Simulation summary

| compound | space group | functional | formation energy [eV per atom] |
|---|---|---|---|
| PdCo2InSb | P3m1 | MS-PBEl | -0.06 |
| Cs4Au2SbAs | Amm2, no. 38 | r²SCAN | -0.63 |
| Ca2Rh3Al | R-3m, no. 166 | GGA-PBEsol | -0.58 |
| BaMgBiH | P3m1, no. 156 | RPA@r²SCAN | -0.80 |